Calculated properties

SrLaNiO4 (I4mm), (100) surface, 7.6 Å film by PBEsol (remark: doubtful) => work function 3.76 eV
Ta3NbV (C2/m), (100) surface, 6.6 Å film by LDA => work function 3.64 eV
Sc4PdIn3, (110) film, about 9 Å thick (on the ordered crystal's own axes) by r2SCAN => work function 3.79 eV
Ti3Mo3Ge2Si(10-10) (No. 189), 12.0 Å thick layer by r²SCAN+SOC => work function 4.20 eV
Hf2ZrTiN2(010) (No. 38), 7.5 Å thick layer by r²SCAN+SOC => work function 3.61 eV
AuZnGe (F-43m), (110) surface, 4.3 Å film by optPBE-vdW => work function 4.73 eV
MgHfSb(001) (No. 129), 22.0 Å thick layer by HSE06 => work function 3.90 eV
TiNbMoAl(110) (No. 99), 9.2 Å thick layer by HSE06 => work function 4.71 eV
CaInF6, (001)-oriented slab, approximately 13 Å thick, with Cl on the outermost F sites by PBEsol => work function 8.33 eV
Hf5VRu4(110) (No. 123), 9.1 Å thick layer by HSE06 (remark: doubtful) => work function 4.31 eV
TiNb2Si2(101) (No. 127), 9.2 Å thick layer by vdW-DF2 => work function 4.17 eV
SrNi2Ga2(100) (No. 129), 8.4 Å thick layer by HSE06 => work function 3.44 eV